Simulation summary

According to DFT (LDA), RbNbO3 (defect pyrochlore) (stress-free) (remark: not checked against measurements; the perovskite cell is probably only metastable; the defect-pyrochlore cell's phonons weren't tested) has an E_rel (perovskite reference) of 124.1 meV per formula unit.